First-principles data

one-shot HSE06 on r2SCAN+rVV10 orbitals and geometries run on vacuum-separated HfO₂ (1̄01) slab containing 8 cation layers and constructed from the monoclinic structure (space group P21/c), no adsorbates (remark: this method missed its lab check; the k-mesh can miss a band edge) finished: bulk-referenced ionization potential (average of the two surfaces) = 7.79 eV
one-shot HSE06 on r2SCAN+rVV10 orbitals and geometries run on Pca2_1 Hf₀.₅Zr₀.₅O₂ (100) slab in vacuum (2 cation layers), polarization along c, alternating Hf and Zr planes, 2 O per 26 Å² cell on each surface replaced by 2 F each (remark: not checked against measurements; the k-mesh can miss a band edge) finished: ionization potential E_vac − E_VBM at the positively polarized surface = 10.58 eV, ionization potential (IP) of the negative polar face = 10.51 eV, EA (positive polar face) = 4.26 eV, electron affinity (negative polarization face) = 4.19 eV, calculated bandgap (counting any surface states) = 6.3 eV
r2SCAN+rVV10 run on Pca2_1 ZrO₂ (111) slab in vacuum (4 cation layers), uncapped clean surfaces, c-axis polar (remark: not checked against measurements; the k-mesh can miss a band edge) finished: ionization potential E_vac − E_VBM at the positively polarized surface = 6.11 eV, ionization potential (IP) of the negative polar face = 7.17 eV, EA (positive polar face) = 2.85 eV, electron affinity (negative polarization face) = 3.91 eV, calculated bandgap (counting any surface states) = 3.3 eV